Computed values

| crystal | space group | case | functional | remark | result | experiment |
|---|---|---|---|---|---|---|
| tetragonal ordered RbCaAs0.5Sb0.5 | P4mm, tetragonal | - | PBEsol | - | low-frequency dielectric constant 13 | - |
| Al3NP2 | Imm2 | - | PBEsol | - | polycrystalline transverse sound velocity 4.663 km/s; Debye temperature from elastic constants 608.2 K | - |
| Cs2AuCl | R-3m | - | r²SCAN | - | lowest zone-center optical phonon frequency (negative if imaginary) 46.32 cm-1 | - |
| 3C-AlN | - | +2% biaxial strain in the (001) plane, other dimensions held | LDA | - | E(ε) − E(0) 11.37 meV atom⁻¹; average in-plane normal stress (+ tensile, − compressive) 8.605 GPa | - |
| rhombohedral RbNbO3 | R3m, rhombohedral | - | r²SCAN | - | lowest zone-center optical phonon frequency (negative if imaginary) 164.5 cm-1 | - |
| tetragonal MgYScNi2 | I-4m2, tetragonal | - | r²SCAN | - | E_f -0.2 eV atom⁻¹ | - |
| Cu3Au-type TiPt3 | - | - | RPA@r²SCAN | - | E_f -0.9 eV atom⁻¹ | - |
| orthorhombic ordered PbS0.25Se0.5Te0.25 | Cmmm, orthorhombic | - | r²SCAN | doubtful | electron effective mass m* 0.15 m₀ | - |
| Pb3SnSTe3 | R3m | - | HSE06 | - | computed minimum direct energy gap 0.879 eV | - |
| hexagonal MnAl5 | P-62m, hexagonal | +1.5% biaxial strain in the (0001) plane, other dimensions held | vdW-DF3-opt1 | without LO-TO splitting | highest phonon wavenumber at q = 0 (without LO–TO splitting) 401 cm-1 | - |
| BaSrCuO2Se | I4/mmm | - | OFR2 | - | E_f -1.9 eV atom⁻¹ | - |
| orthorhombic ordered Sc0.25Ga0.5Al0.25N | Cmmm, orthorhombic | +1% biaxial strain in the (010) plane | mBEEF | - | computed E_gap 0.7 eV | - |
| cubic Cs2PbZnF6 | Fm-3m, cubic | - | r²SCAN | - | low-frequency dielectric constant 11 | - |
| cubic Cs2NaGaF6 | Fm-3m, cubic | - | B3LYP | - | volume 17 Å³/atom | - |
| monoclinic K2Pd2PtTe4 | C2/m, monoclinic | - | HSE06 | doubtful: the cell and its end members may not have kept one structure | energy of mixing ΔE_mix (reference states: K2Pt3Te4 and K2Pd3Te4, both in space group Fmmm) -2.663 meV atom⁻¹ | - |
| cubic HfAg3S4 | P-43m, cubic | - | HSE06 | - | B0 23 GPa | - |
| tetragonal YRhNiB2C | I-4m2, tetragonal | - | PBEsol | - | B0 214 GPa | - |
| CdIn2SnO6 | R3 | - | SevenNet-0 (machine-learned potential) | - | volume 13 Å³/atom | - |
| orthorhombic CaLiAuAl | Cmc21, orthorhombic | - | PET-OMat-S (machine-learned potential) | - | lowest zone-center optical phonon frequency (negative if imaginary) 57.99 cm-1 | - |
| tetragonal Mg4GeSe5 | I4/m, tetragonal | +0.5% biaxial strain in the (001) plane | PBEsol | without LO-TO splitting | highest phonon wavenumber at q = 0 (without LO–TO splitting) 227 cm-1 | - |
| In2Ga2AlP5 | Imm2 | - | PBEsol | doubtful | average high-frequency dielectric constant 10.42; mean κ_lat (T = 300 K) 24.64 W/(m·K); average κL at 300 K (isotopically pure) 24.91 W/(m·K); direction-averaged n(0) 3.228 | - |
| SiGe | Imm2 | -1.6% biaxial strain in the (001) plane | evGW0@r²SCAN | - | computed E_gap 0.4 eV | Si0.5Ge0.5 (alloy, amorphous): optical gap = 1.43 eV (film, hydrogenated a-Si,Ge:H, about 50 at.% Ge, magnetron sputtered, Tauc plot) |
| SrCaHf3O8 | Cm | - | PBEsol | - | E_f -3.4 eV atom⁻¹ | - |
| monoclinic ordered In0.5Al0.5Cl3 | C2, monoclinic | +1% biaxial strain in the (001) plane, other dimensions held | r²SCAN+D3(BJ) | - | E(ε) − E(0) 1.198 meV atom⁻¹; average in-plane normal stress (+ tensile, − compressive) 0.772 GPa | - |